Computed values

At the r²SCAN+rVV10 level, the reaction RuCpEt(CO)2 → Ru(C5H5)Et(CO)* + CO* (RuCpEt(CO)2 = dicarbonyl(cyclopentadienyl)(ethyl)ruthenium) on W(110) (clean surface) (1.13 nm² periodic slab model) (remark: an unconfirmed saddle) shows a Bader charge on the reacting W atom in the transition state of 0.37 e, a Bader charge on the reacting Ru atom in the transition state of 0.45 e and a Bader charge on the reacting C atom in the transition state of 0.25 e.
According to r²SCAN+rVV10, the reaction MoO2Cl2 → MoO2Cl* + Cl* on amorphous WO3, OH coverage 4.1 nm⁻² (native WOx model) (1.46 nm² periodic slab model) (remark: one patch of a glass that a learned potential made; the saddle may be that of another motion) has a Bader charge on the reacting W atom in the transition state of 3.02 e, a Bader charge on the reacting O atom in the transition state of -1.10 e, a Bader charge on the reacting Mo atom in the transition state of 2.59 e and a Bader charge on the reacting Cl atom in the transition state of -0.56 e.